DFT results

Formula & Space group & Case & Method & Remark & Result & observed \\
\hline
KNa2BN2 & I4/mmm & Cu substituting for Na, 1 in 10 & LDA & doubtful: it includes the strain energy of another functional's geometry & substitution energy 1.24 eV & - \\
rhombohedral Zn$_{3}$InAlO$_{6}$ (zinc indium aluminum oxide) & R3m & neutral vacant O site (site 6 of 6), calculated in a cell of 33 atoms & r2SCAN & - & computed widest gap near the Fermi level 1.499 eV; computed gap between filled and empty levels 1.499 eV & - \\
(110) tetragonal LaNi$_{2}$SiGe surface & I4mm & 4.1 Å thick film & PBEsol & - & work function 3.85 eV & - \\
(110) SC16 gallium arsenide surface & - & 12.2 Å thick film & WC & - & ionization energy 4.53 eV & GaAs (zinc blende, F-43m): ionisation energy 5.5 eV (single crystal, (110) face, cleaved in UHV) \\
monoclinic SnSb$_{2}$STe$_{3}$ & Cm & - & rVV10 & - & volume 32.1 Å³ per atom & - \\
rock-salt lead selenide & Fm$\bar{3}$m & neutral interstitial F, Pb-rich case, periodic cell with 32 atoms & LDA & - & formation energy -2.07 eV & - \\
NiCuIn & P3m1 & (11-20) surface, 8.4 Å film & LDA & - & density of states within about 0.2 eV of the Fermi level 0.535 states/eV per atom & - \\
cubic Ti$_{12}$AlIn$_{3}$N$_{4}$ (titanium aluminum indium nitride) & Im$\bar{3}$m & - & MACE-MPA-0 (machine-learned potential) & - & shear modulus (Hill average) 77.74 GPa; Young's modulus (Hill average) 193.9 GPa; highest zone-centre vibration of the computed cell 448.8 cm⁻¹; energy of mixing from Ti3AlN and Ti3InN in the Pm-3m structure 1.171 meV/atom; Poisson's ratio (Hill average) 0.247; longitudinal speed of sound in a polycrystal 6.393 km/s & - \\